Calculated properties

FeNi4 (space group Immm), +3% biaxial strain in the (100) plane, other dimensions held by WC => total magnetic moment per atom 1.1 μB per atom [measured: unstrained FeNi4 (fcc, Fm-3m): saturation moment per atom = 1 μB (0 K)]
orthorhombic IrAl2 (space group Immm) by r2SCAN-L => average volume per atom 14 Å³ per atom